Calculated properties

DD-RSH-CAM predicts that RbTaSI2Cl2 in C2 has a computed E$_g$ of 3.4 eV.
PET-MAD-S 1.6 (machine-learned potential) predicts that HfZrTi2N2 in Pm has a B$_0$ of 178 GPa.
N12 predicts that tetragonal NaCaBN$_2$ in I-4m2 (remark: doubtful) has an orientationally averaged effective hole mass (harmonic average) of 3.966 m₀.
r²SCAN predicts that monoclinic Cu2GeS3 in Cc (-0.8% uniaxial strain along [001]) has a cell length a of 6.418 Å, a length of lattice vector b of 11.25 Å, a c of 6.392 Å, a mass density of 4.496 g/cm^3, a ⟨d$_{NN}$⟩ of 2.245 Å and a d$_{min}$(Cu–first shell) of 2.271 Å. As measured, Cu2GeS3 (Cc) has a = 5.3 Å (on the paper's own axes). As measured, unstrained Cu2GeS3 (Cc) has a density of 4.36 g/cm³.
HSE12s predicts that rhombohedral InGa$_5$ScSb$_7$ in R3m has a computed smallest direct gap of 0.723 eV and an orientationally averaged effective hole mass (harmonic average) of 0.196 m₀.
HSE06 predicts that orthorhombic Cu$_2$PbTe$_3$ in Imm2 (at the lattice parameters of Cu$_2$SnTe$_3$) has a computed E$_g$ of 0.0 eV.
r2SCAN+rVV10 predicts that rhombohedral Ge$_2$BiNbO$_6$ in R3 has an electron effective mass m* of 1.97 m₀.
N12 predicts that hexagonal Ti$_6$SeO$_5$ in P-62m (biaxial ε$_∥$ = +2%, (10-10) plane) has an atomic volume of 11 Å^3/atom.
PET-OMAD-S+D3(BJ) (machine-learned potential) gives orthorhombic carbon subsulfide (C$_3$S$_2$) in Cmce (P = 2 GPa) (remark: doubtful: it relaxed to a cell whose proportions differ from the given one's by over 8%) a softest optical mode frequency at q = 0 (negative if unstable) of 49.53 cm-1.
PBEsol gives orthorhombic WRh in Pmma (biaxial ε$_∥$ = +1.2%, (010) plane) (remark: without LO-TO splitting) a highest optical phonon frequency at Γ of 209 cm-1.
r²SCAN predicts that cubic Ni$_3$PdTl$_8$ in Pm-3m has a computed E$_g$ of 0.0 eV.
MACE-MPA-0 (machine-learned potential) gives tetragonal SrIrSi in P4/nmm (remark: doubtful: it relaxed to a cell whose proportions differ from the given one's by over 8%) a Hill shear modulus of 35.13 GPa, an E$_{VRH}$ of 81.21 GPa, an elastic stiffness coefficient c$_{11}$ of 156.6 GPa, an elastic stiffness coefficient c$_{12}$ of 41.21 GPa, an elastic stiffness coefficient c$_{13}$ of 17.96 GPa and an elastic stiffness coefficient c$_{33}$ of 24.45 GPa.
r²SCAN predicts that tetragonal BaYSe$_2$F in P4/mmm has a softest optical mode frequency at q = 0 (negative if unstable) of 47.05 cm-1, a mean phonon thermal conductivity κ$_{ph}$ at a temperature of 300 K of 2.021 W/mK, a phonon thermal conductivity perpendicular to the c-axis at 300 K of 1.853 W/mK, a c-axis component of the lattice thermal conductivity tensor at 300 K of 2.357 W/mK and an average lattice thermal conductivity of the isotopically pure crystal at 300 K of 2.036 W/mK.
SOGGA11 gives monoclinic Sr$_3$Ca$_5$N$_4$F$_4$ in Cm an E$_f$ of -1.7 eV per atom.
PBEsol predicts that cubic K$_2$NaBi in F-43m (at the lattice parameters of K$_2$NaSb) has a computed E$_g$ of 0.3 eV.
r2SCAN+SOC predicts that epsilon1-Cu3Ge in Pmmn (+0.75% biaxial strain in the (001) plane) has a density of states within about 0.2 eV of the Fermi energy of 0.259 states/eV per atom, a strain energy of 0.664 meV per atom and an average in-plane stress (tensile positive) of 1.286 GPa.
SevenNet-l3i5 (machine-learned potential) gives cubic BaLaGa$_2$O$_6$ in Fm-3m (remark: without LO-TO splitting) a highest optical phonon frequency at Γ of 680 cm-1.
r2SCAN+SOC predicts that HfPd2 in P6/mmm has a density of states within about 0.2 eV of the Fermi energy of 0.749 states/eV per atom and an average Fermi velocity of 5.425 10⁵ m/s.
r²SCAN predicts that monoclinic InGaBAlP$_4$ in Pm has an atomic volume of 19 Å^3/atom.
PBEsol gives trigonal Pt$_7$Ni$_2$ in P-31m (biaxial ε$_∥$ = +2.4%, (11-20) plane) an atomic volume of 15 Å^3/atom.
GLLB-SC gives rhombohedral ScBiSbInO$_6$ in R3 a computed smallest direct gap of 5.324 eV.
r²SCAN gives cubic Ni$_3$PdIn$_4$ in Im-3m a cell length a of 6.319 Å, a mass density of 9.761 g/cm^3 and a ⟨d$_{NN}$⟩ of 2.736 Å.
HISS predicts that rhombohedral Bi$_2$N in R-3m has a computed E$_g$ of 0.0 eV.
WC predicts that monoclinic CsRbAu$_2$Cl$_2$F$_4$ in Cm has an E$_f$ of -1.6 eV per atom.